According to HSE06 on r²SCAN geometries, an O atom (neighbours Zn at 1.89 Å (which has 3 O), In at 2.10 Å (4 O), In at 2.13 Å (5 O); 2.67 Å from the defect) at an O vacancy holding two H (charge +1; as H2; the missing O was bonded to 2 In, 1 Ga and 1 Zn; nearest metals Zn at 2.2 Å, Ga at 2.3 Å, In at 2.6 Å, In at 2.6 Å and Ga at 3.2 Å) in low-density a-InGaZnO4 model with ρ = 4.75 g·cm⁻³ (remark: a learned potential made the glass; this form is never the stable one in HSE06) has a s-orbital spin population in the atom's PAW sphere of 0.007 electrons and a p contribution to the atom's net spin in its projector augmented-wave (PAW) sphere of 0.055 electrons.
According to LAK on r²SCAN geometries, a Zn atom (neighbours O at 1.92, 1.98, 1.99 and 2.05 Å; H at 1.79 Å; nearest metal Ga at 2.96 Å; 1.79 Å from the defect) at interstitial H (charge 0; as H on metal; nearest metals Zn at 1.8 Å, Zn at 1.9 Å, Zn at 2.2 Å, Zn at 2.6 Å and Zn at 2.8 Å) in Ga-Zn-O in the amorphous phase (Ga:Zn at. ratio 1:1) (remark: a learned potential made the glass; the structure isn't a minimum in HSE06; this form is never the stable one in HSE06) has a s-orbital spin population in the atom's PAW sphere of -0.010 electrons, a p contribution to the atom's net spin in its projector augmented-wave (PAW) sphere of -0.003 electrons and a d component of the site-projected spin magnetisation (PAW sphere) of 0.089 electrons.